Calculated properties

HISS run on N-vacancy defect near the interface between Si2N2O and Si(001), 1.4 Å into the amorphous Si2N2O from interface 1, at a site bonded to 3 Si, Fermi level at the VBM of Si, against N2 molecules (remark: one site in one model; includes a wider rearrangement of the stack; not checked against measurements) finished: formation energy (charge -1) = 5.06 eV